crystal & space group & system & functional & result \\
\hline
wolframite-type magnesium molybdate & P2/c & (010) surface, slab: large & the study of adsorption in HSE06 (starting from r2SCAN's structures) & ΔE$_{ads}$(CO) at the HSE06 level -0.22 eV; ΔE$_{ads}$(H$_{2}$O) at the HSE06 level -0.73 eV; HSE06 adsorption energy difference (CO minus H$_{2}$O) 0.51 eV \\
CdMg$_{24}$Ni$_{3}$O$_{32}$Zn$_{4}$ & I4/mmm & - & r2SCAN+U & modulus of rigidity 119 GPa; elastic modulus 290 GPa \\